{"compound": "In2 Ir1 Pt1", "space_group": "P4/mmm, tetragonal", "method": "DFT-r2SCAN", "450 nm reflectance [%]": 47, "550 nm reflectance [%]": 48, "633 nm reflectance [%]": 48, "650 nm reflectance [%]": 49}
{"compound": "Ba1 In7", "space_group": "P4/mmm, tetragonal", "method": "DFT-r2SCAN", "imaginary part of the interband dielectric function at 3 eV": 13, "imaginary part of the interband dielectric function at 5 eV": 2.5}
{"compound": "Ag1 Sc1 Se3 Sn1", "space_group": "Pnma, orthorhombic", "method": "r²SCAN with spin–orbit coupling", "valence-band spin splitting [meV]": 0.00, "k-linear spin-splitting coefficient of the valence band [eV Å]": 0.00, "conduction-electron spin splitting [meV]": 0.00, "spin-splitting parameter α of the conduction band [eV Å]": 0.00}
{"compound": "Ba6 Nb10 O51 Si8 Ti2", "space_group": "P1, triclinic", "method": "DFT-r2SCAN", "energy above hull (E_hull) [meV per atom]": 4, "cohesive energy per atom [eV per atom]": 6.61, "density ρ [g cm⁻³]": 4.37}
{"compound": "Pt3 Sn1 Sr3", "space_group": "Cmcm, orthorhombic", "method": "DFT-r2SCAN", "CIE 1976 lightness": 74, "a* value": 2, "CIE b*": 8, "CIELAB chroma": 9}
{"compound": "As1 Ga1 Ni2", "space_group": "P2₁/c, monoclinic", "method": "DFT-r2SCAN", "mean Bader charge on nickel atoms [e]": -0.10, "mean Bader charge on gallium atoms [e]": 0.39, "mean Bader charge on arsenic atoms [e]": -0.20}
{"compound": "ordered Zr₀.₅Ti₀.₅S₂", "space_group": "P3̄m1, trigonal", "method": "DFT-HSE06", "calculated direct gap Eg^dir [eV]": 1.28, "calculated energy gap including spin-orbit interaction [eV]": 1.09}
{"compound": "Li1 Na3 Te6 U2", "space_group": "C2/m, monoclinic", "method": "DFT-HSE06", "calculated electronic band gap [eV]": 1.56}
{"compound": "BaCa2As2", "space_group": "P-3m1", "method": "r²SCAN+rVV10", "mean Bader basin volume V_Bader of Ba [Å3]": 29.9, "mean Bader basin volume V_Bader of Ca [Å3]": 16.2, "mean Bader basin volume V_Bader of As [Å3]": 50.0}
{"compound": "Nb1 Se4 Ta2 Te2", "space_group": "P3m1, trigonal", "method": "r²SCAN+rVV10", "electric field gradient Vzz at Nb [×10²¹ V/m²]": -7.34, "(Vxx − Vyy)/Vzz at the Nb site": 0.00, "magnitude of CQ(Nb) [MHz]": 56.8, "Nb NQR frequency ν_NQR (highest line) [MHz]": 9.47}
{"compound": "Pd1 Rh1 Sn1", "space_group": "Pnma, orthorhombic", "method": "DFT-r2SCAN", "ρλ along the worst axis [×10⁻¹⁶ Ω m²]": 17.4}
{"compound": "Hf7Co2Bi2", "space_group": "Imm2", "method": "DFT-r2SCAN", "total DOS at the Fermi energy calculated with SOC [per eV per atom]": 0.73}
{"compound": "Mg4Ga5Al2", "space_group": "P2/m", "method": "DFT-r2SCAN", "CIE 1976 lightness": 94, "a* value": -1, "CIE b*": 5, "CIELAB chroma": 5}
{"compound": "Br3 Cs7 O2", "space_group": "I4/mmm, tetragonal", "method": "r²SCAN+rVV10", "effective mass of electrons [m_0]": 0.42}
{"compound": "Ag1 Am1 Ba1 S3", "space_group": "C2/m, monoclinic", "method": "r²SCAN+rVV10", "calculated Eg (insulating spin channel) [eV]": 1.69}
{"compound": "Ge2 Mg6 Si1", "space_group": "Immm, orthorhombic", "method": "DFT-r2SCAN", "rigidity modulus [GPa]": 50.1, "elastic modulus [GPa]": 116, "lateral contraction ratio ν": 0.16, "density ρ [g cm⁻³]": 2.75, "hydrostatic bulk modulus [GPa]": 56.6, "universal anisotropy index A^U": 0.00}
{"compound": "ScMgRh5P2", "space_group": "P4/mmm", "method": "DFT-r2SCAN", "Sc 3d orbital occupancy per atom": 1.7, "occupied Sc 3d band center relative to the Fermi level [eV]": -2.83, "Rh 4d orbital occupancy per atom": 8.4, "occupied Rh 4d band center relative to the Fermi level [eV]": -2.73, "P 3p orbital occupancy per atom": 3.5, "occupied P 3p band center relative to the Fermi level [eV]": -5.47}
{"compound": "Bi6 Ir1 Rh1", "space_group": "P1̄, triclinic", "method": "r²SCAN+rVV10", "imaginary part of the interband dielectric function at 0.5 eV": 61, "imaginary part of the interband dielectric function at 0.75 eV": 47, "imaginary part of the interband dielectric function at 1 eV": 46, "imaginary part of the interband dielectric function at 1.25 eV": 40, "imaginary part of the interband dielectric function at 1.5 eV": 36, "imaginary part of the interband dielectric function at 2 eV": 31}
{"compound": "Cu6 Mg6 Y1", "space_group": "Immm, orthorhombic", "method": "DFT-r2SCAN", "reflectance trough wavelength [nm]": 440, "dip reflectivity R_dip [%]": 48}
{"compound": "Ge3 N2 Sr9", "space_group": "P3̄m1, trigonal", "method": "DFT-r2SCAN", "number of electrons outside the atoms per formula unit": 0.42}
{"compound": "Br6 Cs1 Np1", "space_group": "R3̄m, rhombohedral", "method": "r²SCAN+rVV10", "energy above hull (E_hull) [meV per atom]": 46, "cohesive energy per atom [eV per atom]": 3.37, "density ρ [g cm⁻³]": 4.77, "formation energy with SOC [eV per atom]": -1.563}
{"compound": "F4 Fr2 Ni1", "space_group": "I4/mmm, tetragonal", "method": "r²SCAN+U", "minimum nickel–fluorine bond distance d_min [Å]": 1.97, "minimum francium–fluorine bond distance d_min [Å]": 3.02}
{"compound": "Au6 Ca1 Mg2", "space_group": "Immm, orthorhombic", "method": "DFT-r2SCAN", "mean Bader charge on calcium atoms [e]": 1.44, "mean Bader charge on magnesium atoms [e]": 1.63, "mean Bader charge on gold atoms [e]": -0.78}
{"compound": "Bi2 Ca1 O5", "space_group": "P2₁/c, monoclinic", "method": "DFT-r2SCAN", "energy above hull (E_hull) [meV per atom]": 118, "cohesive energy per atom [eV per atom]": 4.17, "density ρ [g cm⁻³]": 6.12, "formation energy with SOC [eV per atom]": -1.453}